Simulation summary

| crystal | symmetry | system | method | remark | maximum site-projected spin moment [Bohr magnetons] |
|---|---|---|---|---|---|
| CuCoLa₂Sb₄ | P4̄m2 | biaxial ε∥ = +1.5%, (001) plane | r²SCAN+rVV10 | doubtful | 1.707 |